Calculated properties

Crystal  Space group  System  Functional  Result
cubic LiCl(100) on an orthorhombic SiS2(010) substrate  -  -  r2SCAN+rVV10  interface separation energy 0.159 J m⁻²; smallest cross-interface atomic separation 3.26 angstrom; interface dipole 0.137 eV
Fm-3m CaS(100) on Fm-3m Li2S(111)  -  -  r2SCAN+rVV10 with HSE06 band edges  valence band offset (CaS relative to Li2S) 0.114 eV; conduction band offset (CaS relative to Li2S) -0.815 eV
TmNi2RuBe2  Cmmm  partner: Mg(0001)  DFT-r2SCAN  work of adhesion at the interface with Mg(0001) calculated with the r2SCAN functional 2.94 J m⁻²; adhesion-to-cohesion ratio for contact with magnesium (0001) at the r²SCAN level 2.41
Fm-3m KBr(100) on Fm-3m BaS(100)  -  -  r2SCAN+rVV10 with HSE06 band edges  valence band offset (KBr relative to BaS) -1.42 eV; conduction band offset (KBr relative to BaS) 1.03 eV
Mn5Si3-type Y5Si3(10-10) on a tetragonal TiAlN2(001) [rock salt (100)] substrate  -  -  r2SCAN+rVV10  interface separation energy 1.77 J m⁻²; smallest cross-interface atomic separation 2.50 angstrom; V_CPD 2.70 eV
In0.3125Ga0.6875As0.1875Sb0.8125/AlSb interface (substrate: GaSb(001))  -  -  HSE06 with spin–orbit coupling  conduction band offset (AlSb relative to In0.3125Ga0.6875As0.1875Sb0.8125) 0.768 eV; valence band offset (In0.3125Ga0.6875As0.1875Sb0.8125 relative to AlSb) 0.396 eV; calculated band gap E_g of In0.3125Ga0.6875As0.1875Sb0.8125 0.292 eV; calculated band gap E_g of AlSb 1.46 eV
monoclinic ZrO2(11-1) on a cubic CdTe(100) substrate  -  -  r2SCAN+rVV10  interface separation energy 0.447 J m⁻²; smallest cross-interface atomic separation 2.37 angstrom; interface dipole -0.619 eV
GaCdPr  P-62m, no. 189  -  DFT-r2SCAN  formation energy from the elements -0.60 eV per atom